DFT results

When P in place of Si at the interface of PdSi(001) on Si(111) (1.3×10¹⁴ per cm²) is calculated with DFT-r2SCAN (remark: a nearly equal site gives another shift; the reference site may not be converged; an idealized interface; this method failed its lab check), the energy of segregation from the silicon interior to the interface is -0.69 eV, the dopant energy at the interface relative to that in bulk PdSi is -0.97 eV and the energy to move the dopant from the silicon interior to the PdSi interior is 0.28 eV.
We ran a dielectric-dependent hybrid + spin-orbit coupling on the SrₓPb₁₋ₓTiO₃ (x = 0.5)/KNbO₃ heterojunction (substrate: NdScO₃(001)) and found that its hole barrier from Sr₀.₅Pb₀.₅TiO₃ into KNbO₃ is 0.784 eV, its computed band gap of Sr₀.₅Pb₀.₅TiO₃ is 2.633 eV and its computed band gap of KNbO₃ is 2.856 eV.
We ran r2SCAN+rVV10 with HSE06 band edges on Ag (110)/BiOCl monolayer (remark: this method failed a lab check: a barrier's change between two contacts, against spectra) and found that its hole barrier height is 3.947 eV.
When P4₂/mnm MgF₂ (101)/P2₁2₁2₁ BaGeO₃ (001) is calculated with r2SCAN+rVV10 with HSE06 band edges, the hole barrier from MgF₂ into BaGeO₃ is -2.15 eV and the electron barrier from BaGeO₃ into MgF₂ is 1.98 eV.
When Cmcm FeAl6(100) on F-43m SiC(110) is calculated with r2SCAN+rVV10 (remark: this method failed a lab check: work of separation), the work of separation (WoS) is 2.83 J/m².
When Im3̄m Mo (111) on a P3̄m1 HfSe₂ (0001) substrate is calculated with r2SCAN+rVV10 (remark: this method failed a lab check: work of separation), the work of separation (WoS) is 1.39 J/m².
When I4̄ Cu₂ZnSnS₄ (100) on a Fm3̄m BaO (100) substrate is calculated with r2SCAN+rVV10, the work of separation (WoS) is 0.64 J/m², the shortest nearest-neighbour distance across the interface is 1.71 Å and the interface dipole barrier is 2.02 eV.
When Fm3̄m NdSb (100) on a Fd3̄m Si (111) substrate is calculated with r2SCAN+rVV10, the shortest nearest-neighbour distance across the interface is 2.71 Å.
We ran r2SCAN+rVV10 with HSE06 band edges on Fm3̄m K₂S (110)/P4̄m2 AlInAs₂ (100) [zincblende (110)] and found that its hole barrier from K₂S into AlInAs₂ is -1.79 eV and its electron barrier from AlInAs₂ into K₂S is 0.17 eV.
When crystalline NbOs on amorphous HfO2 with 7 O/nm² between them is calculated with DFT-r2SCAN (remark: a learned potential made the glass), the vacuum WF of the gate electrode with the dielectric removed is 5.090 eV and the W_sep (unrelaxed) is 3.079 J/m².
When P4₂/mnm CoGa₃ (001) on a P6/mmm NbAu₂ (112̄0) substrate is calculated with r2SCAN+rVV10, the work of separation (WoS) is 3.23 J/m², the shortest nearest-neighbour distance across the interface is 2.51 Å and the contact potential across the interface is -0.43 eV.
We ran DFT-r2SCAN on Nb3Os on α-Ga2O3(11-20) and found that its interface energy is -1.52 J/m².
We ran r2SCAN+rVV10 on Im3̄m K (110) on a R3̄m CuInO₂ (011̄2) substrate and found that its shortest nearest-neighbour distance across the interface is 2.54 Å and its interface dipole barrier is -1.68 eV.
We ran DFT-HSE06 on F-43m AlAs(110) on I-42d ZnGeAs2(110), fit 4 (remark: this method missed its lab check) and found that its hole barrier from AlAs into ZnGeAs₂ is -0.55 eV and its electron barrier from ZnGeAs₂ into AlAs is 0.38 eV.
We ran r2SCAN+rVV10 on Fm3̄m SrF₂ (111) on a P6₃/mmc Sc₂O₂S (0001) substrate and found that its work of separation (WoS) is 0.49 J/m², its shortest nearest-neighbour distance across the interface is 2.06 Å and its interface dipole barrier is -0.93 eV.
We ran r2SCAN+rVV10 with HSE06 band edges on a P4/mmm TiAl (101) contact on C2/c YNbO₄ (221̄) (remark: this method failed a lab check: a barrier's change between two metals on one substrate) and found that its electron barrier height is 1.01 eV and its hole barrier height is 4.17 eV.